Computed values

Crystal & Symmetry & Case & Functional & Surface energy [J/m2] \\
\hline
cesium dichloroiodide(11-20) surface & R-3m & 12.0 Å thick film & PET-MAD-S 1.6 (machine-learned potential) & 0.08 \\
L12 Ni3Ti(111) surface & Pm-3m & 6.2 Å thick film & MEAM (force field) & 2.10 \\
hawleyite (cadmium sulphide) & - & (110)-oriented surface, 10.5 Å thick film & Stillinger-Weber (force field) & 0.92 \\
LaIrSi3 & I4mm & (100) surface, 4.3 Å film & MACE-MPA-0 (machine-learned potential) & 1.16 \\